Si dangling bond back-bonded to three N atoms near the interface of Si3N4 on the polar faces of Al0.25Ga0.75N, 1.0 Å into the amorphous Si3N4 from interface 2, the N face, (000-1), of Al0.25Ga0.75N against Si3N4, total charge 0, reaction: Si-H + NH3 → Si-NH2 + H2 / r²SCAN+rVV10 (remark: one path at one site in one model; not checked against measurements) / E(initial) w.r.t. isolated passivated site (q = 0) + gas-phase NH3: -0.05 eV / relative energy of the transition structure (zero: neutral passivated defect alone + gaseous NH3): 1.92 eV / EFS relative to isolated neutral passivated site + NH3(g): 0.70 eV